| Compound | Symmetry | Case | Method | Workfunction [eV] |
|---|---|---|---|---|
| (0001) Ni₃Fe surface | P6₃/mmc, #194 | d_slab = 8.0 Å | r2SCAN+rVV10 | 5.2 |
| (100) HfPdCuSi₂ surface | I4̄m2, #119 | d_slab = 5.6 Å | v2-sregTM | 4.7 |